When grain-boundary diffusion of N in the fcc Ir Σ5 (001) twist boundary is calculated with DFT-PBEsol (remark: the same calculation in r2SCAN missed its lab check), the segregation energy from the Ir lattice interior, most stable bulk site as reference (negative = stable segregation) is -1.70 eV.